HSE gives the Au-B pair (Au_{Si}–B_{Si}) in diamond cubic elemental silicon (space group #227) (charge +1, spin 1/2, about C3v symmetry, nucleus: Si with 1 B at 2.06 Å and 3 Si at 2.38 to 2.39 Å, 2.06 Å from the atom with the most spin, mean of 3 alike) (remark: sensitive to the k-mesh; rough, as it's sensitive to the k-mesh; the isotropic part lacks core polarization) an isotropic hyperfine interaction with the ²⁹Si nucleus of 15.1 MHz and an anisotropic part b of the silicon-29 hyperfine interaction (where A∥ = a + 2b) of -0.95 MHz.